Calculated properties

## HfO2 [Pca2_1, no. 29], C–vacancy defect pair (C_O–V_O), charge +1, spin 1/2, on the O site with 4 Hf at a mean 2.18 Å and the O site with 4 Hf at a mean 2.18 Å, about C1 symmetry, nucleus: Hf with 7 O at 2.02 to 2.25 Å, 4.45 Å from the atom with the most spin
hybrid DFT (HSE06) results
remark: this charge is never the stable one; the electron may be partly the host's own
net spin on the atom (in its Voronoi cell): 0.007 electrons
net p spin on the atom (in its PAW sphere): 0.001 electrons
net d spin on the atom (in its PAW sphere): 0.006 electrons

## 4H-SiC [P63mc], F on C's site next to Ga on Si's site, 4H polytype, charge +1, spin 1/2, on the hexagonal site of Si and the quasi-cubic site of C, about C1 symmetry, nucleus: Si with 4 C at 1.87 to 1.90 Å, 2.92 Å from the atom with the most spin
PBEsol on HSE06 geometries results
remark: this charge is never the stable one
net spin on the atom (in its Voronoi cell): 0.023 electrons